strontium-doped HfO2 in the polar Pca2_1 phase, Sr on 3.12% of cation sites with compensating V_O on 1.56% of O sites, uniform switching through the tetragonal structure, (111) film, ε_biax = -1%, one quasirandom Hf31SrO63 cell | r2SCAN+rVV10 (remark: the tetragonal structure is distorted) | mean travel of the anions relative to the cations: 0.549 Å | effective charge of an anion over its travel: -1.95 e
monoclinic ZrO2 [P21/c], F on O's site next to Si on Zr's site, charge +1, on the O site with 3 Zr at 2.05 to 2.16 Å, atom: Si with 5 O at 1.71 to 1.83 Å, part of the defect | r2SCAN ΔSCF (remark: such values missed their lab check; the frozen core may make Si's shifts 10 to 20% too large) | core-level Si 2p binding-energy shift (relative to Si on Zr's site at charge 0): 0.41 eV | initial-state part of the Si 2p shift (relative to Si on Zr's site at charge 0): 0.58 eV | final-state (screening) part of the Si 2p shift (relative to Si on Zr's site at charge 0): -0.17 eV
gaseous [CuCl]2, name: copper monochloride dimer | r2SCAN-D4//ωB97X-D3(BJ) | vertical ionization energy: 8.61 eV
amorphous InGaZnO4 with 6.9 OH per nm², reaction HfCl4 → HfCl4* (between the inhibitors) at a full inhibitor layer of (dimethylamino)trimethylsilane (bound by SiMe3(NMe2) + H* → SiC3H9* + C2H7N; 3.4 per nm²), less one molecule per cell,, 1.16 nm² cell | ωB97M-V//r2SCAN+rVV10 (remark: not checked against measurements; one patch of a glass that a learned potential made; the slab has a lower form; the top may be a constrained point on the way into the layer) | transition-state energy (relative to the separated reactants): -0.36 eV | activation barrier (from the adsorbed state): 0.21 eV
single adatom of W on the Cu(111) substrate capped with one pseudomorphic Zn layer | r2SCAN+rVV10 (remark: the adatom is metastable, as it's lower once it enters or rearranges the surface; functionals disagree on its spin; the added element's arrangement is assumed) | energy change on exchange with a surface atom: -2.666 eV
the gas-phase dissociative ionization e⁻ + GeH(OH)3 → GeH(OH)2 + OH⁺ + 2 e⁻ | ωB97M-V//ωB97X-D3(BJ) (remark: not checked against measurements) | thermochemical threshold energy at 0 K: 17.44 eV
AlH(CH3)(ads) → Al(CH3)(ads) + H(ads) on Al-terminated γ-TiAl(110) | harmonic transition-state theory on r2SCAN+rVV10//rev-vdW-DF2 (remark: the same calculation in rev-vdW-DF2 missed its lab check on barriers; no saddle, as the path falls straight to the products; the slab's lower magnetic state isn't used) | log10 of the forward rate constant in s⁻¹ (200 °C): 12.4 | log10 of the forward rate constant in s⁻¹ (300 °C): 12.5 | log10 of the forward rate constant in s⁻¹ (400 °C): 12.5 | log10 of the backward rate constant in s⁻¹ (300 °C, per site at unit coverages): 6.9
electron-induced heterolytic cleavage CuCl(NH3) → Cu(NH3)⁺ + Cl⁻ in the gas phase | ωB97M-V//ωB97X-D3(BJ) (remark: not checked against measurements) | thermochemical threshold energy at 0 K: 7.10 eV
amorphous In-Ga-O with In:Ga = 1:5, O atom (bonded to 1 In and 2 Ga; 2.14 Å from the defect) at an O vacancy (charge +2; the missing O was bonded to 3 Ga; nearest metals Ga at 2.0 Å, Ga at 2.1 Å, Ga at 2.5 Å, In at 3.0 Å and Ga at 3.3 Å) | r2SCAN meta-GGA (remark: such values missed their lab check; a learned potential made the glass) | quadrupole coupling C_Q of ¹⁷O: 5.76 MHz | field-gradient asymmetry η: 0.57
oxygen vacancy with incorporated fluorine near the interface between amorphous HfO2 and the amorphous InGa3Zn2O8 beneath it, at a depth of 6.3 Å in amorphous InGa3Zn2O8 from interface 1 | HISS (remark: one site in one model; shallow levels aren't counted; includes a wider rearrangement of the stack) | stable charge across the gap of amorphous InGa3Zn2O8: 1 e
polar orthorhombic (Pca2_1) Hf0.5Zr0.5O2, La on 6.25% of cation sites, Ce on 3.12% of cation sites, compensating O vacancies on 1.56% of O sites, stress-free, Zr15Hf14La2CeO63 SQS supercell, one configuration | r2SCAN+rVV10 (remark: not checked against measurements) | lattice constant a: 5.284 Å | lattice constant b: 5.080 Å | lattice constant c: 5.131 Å
diamond cubic Si [Fd-3m], B on Si's site next to interstitial Si, charge 0, spin 1/2, about Cs symmetry, nucleus: Si with 1 B at 2.02 Å and 3 Si at 2.35 to 2.38 Å, 2.02 Å from the atom with the most spin | HSE06 hybrid DFT (remark: this charge is never the stable one) | net spin on the atom (in its Voronoi cell): 0.012 electrons | net s spin on the atom (in its PAW sphere): 0.002 electrons | net p spin on the atom (in its PAW sphere): -0.004 electrons | net d spin on the atom (in its PAW sphere): 0.005 electrons
the aqueous cleavage of the Ge-Ge bond of GeH(GeH3)2-GeH3 (a cluster model of germanium) by HF2⁻, 3 further explicit waters, etchant at 1 mol/L, direct path with no adduct | PBE0-D3(BJ)/SMD//B3LYP-D4 (remark: this method missed its lab check; ωB97M-V's barriers for Ge and SiGe are far above those from measured etch rates) | Gibbs energy barrier at 25 °C (largest rise from the reactants or any minimum reached first): 166.7 kJ/mol | log10 of the Eyring rate per bond in s⁻¹ (25 °C, 1 mol/L of etchant): -16.4
F on O's site in amorphous In-Ga-Zn oxide (In:Ga:Zn = 1:3:6), at an O site originally bonded to Zn at 1.97 Å, Zn at 1.97 Å, Zn at 1.98 Å, Zn at 2.07 Å, Fermi level at the conduction band minimum, against ½F2 and ½O2 | HSE06 hybrid DFT (remark: a learned potential made the glass; not checked against measurements; one site in one model; the ion has left its site, so it's more like an interstitial near a neutral vacancy) | formation energy (charge -1): 0.22 eV
amorphous multicomponent oxide with In, Ga and Zn cations in a mole ratio of 1:3:2, O atom (bonded to 2 Ga and 1 Zn; 3.51 Å from the defect) at interstitial H (charge -1; as a hydroxyl; nearest metals Ga at 2.4 Å, In at 2.7 Å, In at 2.8 Å, Ga at 3.1 Å and Zn at 3.4 Å) | LAK on r2SCAN geometries (remark: such values missed their lab check; a learned potential made the glass; metals trap two of the electrons, and in HSE06 such forms are almost never as stable as charge +1) | quadrupole coupling C_Q of ¹⁷O: 5.49 MHz
gaseous Pt(CO)3(PH3)⁺, doublet, cation of: tricarbonyl(phosphine)platinum | ωB97X-D3(BJ) | zero-point energy: 1.409 eV
chlorinated m-HfO2(-111) (2.3 terminal Cl/nm², 6.9 bridging Cl/nm²), (dimethylamino)trimethylsilane adsorbed, 1.31 nm² of surface per supercell | rev-vdW-DF2//r2SCAN+rVV10 (remark: not checked against measurements; includes the strain of a crowded layer) | molecular adsorption energy (negative if bound): -0.46 eV
Ru adatom on Ru(0001) at a B step with a triangular microfacet and Mn at every third edge site | transition-state theory on RPBE with PBEsol's prefactor (remark: the same calculation in r2SCAN+rVV10 missed its lab check on barriers; functionals disagree on its spin; the added element's arrangement is assumed) | rate per path of hopping on the terrace (25 °C): 6.8 s⁻¹ | rate per path of hopping on the terrace (100 °C): 1500 s⁻¹ | rate per path of hopping on the terrace (250 °C): 760000 s⁻¹ | rate per path of hopping on the terrace (400 °C): 2.3e+07 s⁻¹
2H-WS2 [P63/mmc, hexagonal], Sr_W defect | DD-RSH-CAM (remark: a further charge may be stable; a lower state may be missing) | lowest stable charge: -2 e
N_O-H complex near the a-Al2O3/a-InGaZn4O7 interface, at a depth of 6.4 Å in amorphous InGaZn4O7 from interface 1 | HISS (remark: one site in one model; includes a wider rearrangement of the stack; not checked against measurements) | binding energy (positive if bound) relative to a free H atom (charge +2 before and after): 3.82 eV | binding energy (positive if bound) relative to a free H atom (charge +1 before and after): 3.27 eV | binding energy (positive if bound) relative to a free H atom (charge 0 before and after): 4.80 eV | binding energy (positive if bound) relative to a free H atom (Fermi level at the VBM of amorphous InGaZn4O7): 5.37 eV | binding energy (positive if bound) relative to a free H atom (Fermi level at the CBM of amorphous InGaZn4O7): 2.81 eV
amorphous multicomponent oxide with In, Ga and Zn cations in a mole ratio of 4:2:3, 13 non-hydroxyl O atoms (those within 4 Å of the defect) at interstitial H (charge +1; as a hydroxyl; nearest metals Zn at 2.5 Å, Zn at 2.5 Å, In at 2.5 Å, Ga at 2.8 Å and Ga at 2.8 Å) | r2SCAN meta-GGA (remark: not checked against measurements; a learned potential made the glass; without the cell's charged background, about 0.2 eV higher per unit of positive charge) | mean initial-state O 1s binding-energy shift (relative to the same atoms without the defect): 0.14 eV
antipolar orthorhombic Pbca Hf0.5Zr0.5O2 with 1.56% uncompensated O vacancies on the O sites, lattice-matched to the polar phase's (001) plane under -2% biaxial strain, own minimum-energy orientation, cation disorder from a single Hf16Zr16O63 SQS | r2SCAN+rVV10 | effective coordination number of Hf: 6.8 | mean bond length of Hf: 2.137 Å | effective coordination number of Zr: 6.6 | mean bond length of Zr: 2.146 Å | effective coordination number of O: 3.4 | mean bond length of O: 2.139 Å
gas-phase reaction AlBr3(thf) → AlBr3 + THF, thf: tetrahydrofuran | a collision-limit estimate on CCSD(T)//PBE0-D3(BJ) (remark: not checked against measurements) | log10 of an upper bound on the high-pressure rate constant in s⁻¹ (200 °C): 1.7 | log10 of an upper bound on the high-pressure rate constant in s⁻¹ (300 °C): 4.6 | log10 of an upper bound on the high-pressure rate constant in s⁻¹ (400 °C): 6.7
reaction Cu(dmap)2* → Cu(CH3N(CH3)CH2C(CH3)O)(dmap)* + H* on Al-terminated θ-CuAl2(001), dmap: 1-dimethylamino-2-propoxide | rev-vdW-DF2 (remark: this method missed its lab check; the barrier may be too low, as DFT didn't follow the whole path) | activation barrier from the adsorbed reactant: 1.26 eV | energy of the transition state relative to the gas-phase reactant: -3.34 eV
monoclinic (P21/c) HfO2 with uncompensated vacancies on 1.56% of the O sites, clamped to the polar phase's (001) plane at +2% biaxial strain, in its own lowest orientation, Hf32O63 cell | r2SCAN+rVV10 | density: 10.138 g/cm³ | effective polar phonon frequency: 349 cm-1
H3O⁺-promoted hydrolysis of the Si–N bond of the Si3N4 model cluster Si(NH2)(OH)2-NH2 in water, associative pathway, 3 additional explicit waters, etchant concentration 1 mol/L | DLPNO-CCSD(T)/CBS//B3LYP-D4 plus ωB97M-V/SMD solvation (remark: this method missed its lab check; ωB97M-V's Si-N barriers are far below those from measured etch rates) | Gibbs energy barrier at 25 °C (largest rise from the reactants or any minimum reached first): 32.9 kJ/mol | log10 of the Eyring rate per bond in s⁻¹ (25 °C, 1 mol/L of etchant): 7.0
fluorite-type AuGa2 | RPBE + Boltzmann transport (remark: the same calculation in r2SCAN missed its lab check) | electron mean free path at 295 K, as ρλ over the phonon-limited resistivity: 8.90 nm | current-weighted electron mean free path at 295 K: 9.36 nm
amorphous multicomponent oxide with In, Ga and Zn cations in a mole ratio of 3:1:2, Ga atom (bonded to 5 O; to 4 O without the defect; 2.99 Å from the defect) at an O vacancy (charge +2; the missing O was bonded to 2 In and 1 Ga; nearest metals In at 2.2 Å, In at 2.5 Å, Ga at 3.0 Å, Ga at 3.1 Å and In at 3.3 Å) | LAK on r2SCAN geometries (remark: such values missed their lab check; a learned potential made the glass; includes a lasting rearrangement of the glass) | quadrupole coupling C_Q of ⁷¹Ga: 13.6 MHz
uncovered (110) face of molybdenum, C atom (bonded to 4 C) of intact adsorbed tBuCOOH, surface concentration Γ = 0.89 nm⁻² | r2SCAN on r2SCAN+rVV10 geometries | Bader charge of C (ground state): 0.11 e | Bader charge of C (with the core hole, counting its charge): -0.98 e | adsorbate's gain of Bader electrons with the core hole (which overstates the charge transfer): 0.46
dissociative ionization of gas-phase SiCl3Br by electron impact to give SiCl3⁺ + Br + 2e⁻ | CCSD(T)//ωB97X-D3(BJ) (remark: not checked against measurements) | thermochemical threshold energy at 0 K: 11.74 eV
α-In2Se3-type Ga2S3 monolayer, in a form with sixfold metals and the middle anion moved along a lattice vector, on the polar form's lattice | DFT (PBEsol) (remark: not checked against measurements) | energy relative to the polar form: 119.91 meV per 5-atom cell
W_3 on bare β-Mo2N-type tetragonal W2N(001), most favorable adsorption geometry found, cluster unreacted with the surface | DFT (PBEsol) (remark: the same calculation in r2SCAN+rVV10 missed its lab check; rests on an intact structure that is metastable against reacting with the surface; the surface is metastable, as it has a lower form) | binding energy per atom against isolated adatoms (positive if bound): 0.64 eV | energy to detach one atom as an isolated adatom: 1.41 eV | energy per atom relative to the bulk metal: 1.84 eV | binding energy per atom against free atoms (positive if bound): 7.30 eV